Crystal & Symmetry & System & Method & Remark & Result \\
\hline
zinc-blende AlAs & F-43m & interstitial Cu & HSE06 hybrid DFT & a lower state may be missing; this method missed its lab check & maximum stable charge state 1 e; lowest stable net charge 0.00 e \\
ZnInGaO$_4$ & R3m & Zr$_{Zn}$ & DD-RSH-CAM & a further charge may be stable & maximum stable charge state 2 e; lowest stable net charge 0.00 e \\
CuAu-ordered Ga$_{0.5}$Al$_{0.5}$As & P$\bar{4}$m2 & Hf$_{Al}$, chemically ordered alloy & r²SCAN with HSE06 band edges & this method missed its lab check & maximum stable charge state 1 e; lowest stable net charge 0.00 e \\
rhombohedral BaTiO3 & R3m & interstitial As & DD-RSH-CAM & a lower state may be missing; this method missed its lab check & maximum stable charge state 5 e; lowest stable net charge -1 e \\
cubic SrTiO3 & Pm-3m & interstitial As & DD-RSH-CAM & a lower state may be missing; this method missed its lab check & maximum stable charge state 5 e; lowest stable net charge -1 e \\
Dy$_2$O$_3$ & Ia$\bar{3}$ & P$_{i}$ & r²SCAN with HSE06 band edges & a lower state may be missing & maximum stable charge state 5 e; lowest stable net charge -3 e \\
α-Al2O3 & R-3c & interstitial Ta & HSE06 hybrid DFT & a lower state may be missing; the guest may have taken a host atom's site; a further charge may be stable; this method missed its lab check & maximum stable charge state 5 e \\
corundum-type Ga$_2$O$_3$ & - & F$_{O}$ & DD-RSH-CAM & a further charge may be stable; this method missed its lab check & maximum stable charge state 1 e; lowest stable net charge 0.00 e \\
c-BN & - & F$_{N}$ & DD-RSH-CAM & a further charge may be stable & maximum stable charge state 2 e; lowest stable net charge 0.00 e \\
2H-WS$_2$ & P6$_3$/mmc & Ge$_{W}$ & DD-RSH-CAM & - & maximum stable charge state 0.00 e; lowest stable net charge -2 e \\
wurtzite GaN & P63mc & B on N's site & HSE06 hybrid DFT & a further charge may be stable & maximum stable charge state 4 e; lowest stable net charge -2 e \\
ordered In$_{0.125}$Al$_{0.875}$N & Cm & C$_{Al}$, atomically ordered alloy, substitution at the 4b Wyckoff site, 4 neighbouring N atoms, average site–N distance 1.89 Å & DD-RSH-CAM & this method missed its lab check & maximum stable charge state 1 e; lowest stable net charge -1 e \\
In3AlAs4 & P-43m & Sb on In's site, an ordered alloy & HSE06 hybrid DFT & a further charge may be stable & maximum stable charge state 2 e; lowest stable net charge 0.00 e \\
ZrO$_2$ & Pca2$_1$ & Al$_{Zr}$ & DD-RSH-CAM & this method missed its lab check & maximum stable charge state 1 e; lowest stable net charge -1 e \\
cubic Sc$_2$O$_3$ & Ia$\bar{3}$ & Li$_{i}$ & HSE06 hybrid DFT & a lower state may be missing; the carriers may be the host's own; a further charge may be stable; this method missed its lab check & maximum stable charge state 1 e; lowest stable net charge 0.00 e \\
greenockite (CdS) & - & Hf$_{Cd}$ & r²SCAN+rVV10 with HSE06 band edges & a further charge may be stable & maximum stable charge state 2 e; lowest stable net charge 0.00 e \\
hexagonal GeO$_2$ & - & Fe$_{Ge}$ & HSE06 hybrid DFT & this method missed its lab check & maximum stable charge state 1 e; lowest stable net charge -1 e \\
rhombohedral InSe & - & Ru$_{i}$ & HSE06 hybrid DFT & a lower state may be missing; this method missed its lab check & maximum stable charge state 1 e; lowest stable net charge 0.00 e \\
ZnTe & F$\bar{4}$3m & Sn$_{Te}$ & r²SCAN+rVV10 with HSE06 band edges & - & maximum stable charge state 1 e; lowest stable net charge -2 e \\
zircon-type ZrSiO$_4$ & - & Cu$_{i}$ & r²SCAN with HSE06 band edges & a lower state may be missing; the carriers may be the host's own; a further charge may be stable & maximum stable charge state 3 e; lowest stable net charge -1 e \\
ordered Ga$_{0.125}$Al$_{0.875}$N & Cm & Zn$_{i}$, chemically ordered alloy & HSE06 hybrid DFT & a lower state may be missing; this method missed its lab check & maximum stable charge state 2 e \\
hexagonal InN & - & C$_{N}$ & HSE06 hybrid DFT & a further charge may be stable; this method missed its lab check & maximum stable charge state 0.00 e; lowest stable net charge -1 e \\
Ge-I & - & Ir$_{Ge}$ & DD-RSH-CAM & a charge may not be stable; a further charge may be stable; this method missed its lab check & maximum stable charge state 1 e \\
α-AlF$_3$ & - & Cl$_{i}$ & DD-RSH-CAM & a lower state may be missing; a further charge may be stable; the carriers may be the host's own; a charge may not be stable; the guest may have taken a host atom's site; this method missed its lab check & maximum stable charge state 3 e \\